DFT results

Within HSE06 hybrid DFT, HgSiO3 (space group R-3, no. 148) is found to have a ΔHf of -1.65 eV/atom.
Within isotropic Eliashberg theory in r2SCAN, CaTaN2 (space group R-3m, no. 166) is found to have a r2SCAN-based critical temperature within the isotropic Migdal–Eliashberg formalism of 16.4 K.
As measured, Rb2O (antifluorite, Fm-3m) has a formation enthalpy of -330 kJ/mol (298 K). Rb2O (dirubidium oxide) (space group P-3m1, no. 164) was studied in rev-vdW-DF2, where its ΔHf equals -1.03 eV/atom.
famatinite-type InGa3P4 (space group I-42m, no. 121) was studied in r2SCAN meta-GGA, where its clamped-ion dielectric permittivity ε(∞) equals 9.53, its lowest optical phonon frequency at Γ equals 94 1/cm and its highest Γ-point phonon frequency including LO–TO splitting equals 395 1/cm.